First-principles data

According to r2SCAN with HSE06 band edges + a hydrogenic model with r2SCAN's band mass, Si on O's site in wurtzite ZnO [P63mc] (in the growth that favours it most, with chemical potentials relative to the elements of -2.73 eV for Si and -3.28 eV for O) (remark: not checked against measurements) has a formation energy at the VBM for charge state +1 of 3.49 eV and a formation energy at the VBM for charge state 0 of 6.00 eV.
According to HSE06+rVV10 on r2SCAN+rVV10 geometries, one Rh atom on suspended single-layer 1T-TiS₂ with a closest-spaced pair of V_S, one per face (remark: the same calculation in r2SCAN+rVV10 missed its lab check; includes a lasting relaxation of the sheet; the empty opening is metastable) has an E_bind at the most favourable binding site, free-atom reference, positive when bound of 4.67 eV, a saddle-point energy for permeation relative to the free atom of -3.76 eV, an energy relative to an adatom on the pristine sheet at its deepest site of -0.63 eV and a transition-state energy for passing through the sheet, relative to an adatom on the pristine sheet of 0.27 eV.